{"compound": "orthorhombic Cl4 Cu2 K1 Li1(001) surface", "space_group": "I222", "system": "8.0 Å film", "method": "DFT-r2SCAN", "IP [eV]": 5.45}
{"compound": "Sc3Ir2Ga4", "space_group": "C2/m", "system": "(100) surface, 8.5 Å film", "method": "DFT-r2SCAN", "mean nearest-neighbour distance [Å]": 2.610, "distance between the top and bottom atomic planes of the slab [Å]": 8.020, "shortest nearest-neighbor distance [Å]": 2.481}
{"compound": "orthorhombic Nb1 Re1 Se8 W2", "space_group": "Imm2", "system": "neutral W(Se) center (site 1 of 4), 24-atom cell, from the pure elements", "method": "vdW-DF-cx", "remark": "doubtful: it includes the strain energy of another functional's geometry", "E_form [eV]": 5.66}
{"compound": "tetragonal Ga2 Pt1 Zr2(100) surface", "space_group": "P4/mbm", "system": "9.7 Å film", "method": "DFT-HSE06", "electronic density of states near the Fermi level (within about 0.2 eV) [states/eV per atom]": 0.451}
{"compound": "Hg3 S4 Zn1", "system": "thin film exposing the (010) face, about 8 Å thick (on the ordered crystal's own axes)", "method": "DFT-HSE06", "IP [eV]": 6.25}
{"compound": "β-Mn-type Mo₃Al₂C", "method": "SCAN", "electronic density of states near the Fermi level (within about 0.4 eV) [states/eV per atom]": 0.629}
{"compound": "trigonal Al3 N1 P2", "space_group": "P3m1", "system": "neutral P(Al) center (site 1 of 6), 48-atom cell, from the pure elements", "method": "PET-OMat-S (machine-learned potential)", "E_form [eV]": 1.83}
{"compound": "orthorhombic Cu3 Ni1", "space_group": "Pmmn", "method": "DFT (LDA)", "remark": "doubtful: it includes the strain energy of another functional's geometry", "ΔHf [eV per atom]": 0.05}
{"compound": "monoclinic Bi1 Ge1 Te3", "space_group": "P2₁/m", "system": "two-dimensional structure, 1 layer", "method": "DFT (LDA)", "cleavage energy [J/m^2]": 0.42}
{"compound": "rhombohedral Ba4 Br1 F1 N2", "space_group": "R3̄m", "system": "O(N) center, 1 in 8", "method": "DFT-PBEsol", "remark": "doubtful", "cell spin magnetic moment [μ_B]": 0.316, "largest single-site spin moment (m_max) [μ_B]": 0.009}
{"compound": "monoclinic Ge1 Sn1", "space_group": "Cm", "method": "GFN1-xTB (tight binding)", "average volume per atom [Å³ per atom]": 28.2}
{"compound": "Ti2InN", "space_group": "P63/mmc", "system": "Ga substituting for In, 1 in 8", "method": "DFT-r2SCAN", "ΔE_sub [eV]": -0.32}
{"compound": "hexagonal Cu1 Ga2 Hf6", "space_group": "P6̄2m", "system": "neutral v(Ga) center, 27-atom cell, from the pure elements", "method": "rev-vdW-DF2", "remark": "doubtful: it includes the strain energy of another functional's geometry", "E_form [eV]": 3.15}
{"compound": "triclinic Br2 I2 Zr1", "space_group": "P1̄", "system": "Ta(Zr) center, 1 in 6", "method": "DFT (LDA)", "calculated width of the largest electronic gap close to EF [eV]": 1.507, "calculated electronic gap between occupied and empty levels [eV]": 0.000}
{"compound": "HfTi5N5", "space_group": "C2/m", "system": "W substituting for Hf, 1 in 4", "method": "vdW-DF-C09", "electronic density of states near the Fermi level (within about 0.4 eV) [states/eV per atom]": 0.478}
{"compound": "cubic H1 Pd3 Tl1", "space_group": "Pm3̄m", "system": "neutral v(Pd) center, 40-atom cell, from the pure elements", "method": "SCAN", "remark": "doubtful: it includes the strain energy of another functional's geometry", "E_form [eV]": 0.78}